Simulation summary

r2SCAN predicts that Hf$_{3}$Nb$_{2}$N$_{5}$ in R-3m, rhombohedral (-1% uniaxial strain along [1-100]) has a DOS within ~0.2 eV of E$_{F}$ of 0.333 states/eV per atom, an energy difference ΔE with respect to the unstrained lattice of 1.398 meV per atom and a uniaxial tensile stress (negative in compression) of -3.874 GPa.
PBE+U predicts that LaYCo$_{2}$O$_{6}$ in P-3m1, trigonal (remark: not the ground state) has a DOS within ~0.2 eV of E$_{F}$ of 0.329 states/eV per atom, a DOS spin polarization near E$_{F}$ of -45.07 % and a maximum local spin moment of 3.035 Bohr magnetons.